* hexagonal GaN, nearest-neighbor Be<sub>Ga</sub>–Al<sub>Ga</sub> pair, charge 0, spin 1/2, about Cs symmetry, nucleus: Ga with 4 N at 1.94 to 1.95 Å, 4.36 Å from the atom with the most spin, mean of 2 alike: r2SCAN on HSE06 geometries quadrupole coupling eQVzz/h of ⁶⁹Ga 2.18 MHz, net spin on the atom (in its Voronoi cell) 0.001 electrons
* β-Ga2O3 (C2/m), Ca on Ga's site next to Si on Ga's site, charge +1, spin 1/2, on the Ga site with 4 O at a mean 1.84 Å and the Ga site with 6 O at a mean 2.00 Å, about C1 symmetry, nucleus: Ga with 4 O at 1.81 to 1.91 Å, 1.91 Å from the atom with the most spin: r2SCAN on HSE06 geometries quadrupole coupling eQVzz/h of ⁶⁹Ga 33.6 MHz, net spin on the atom (in its Voronoi cell) -0.006 electrons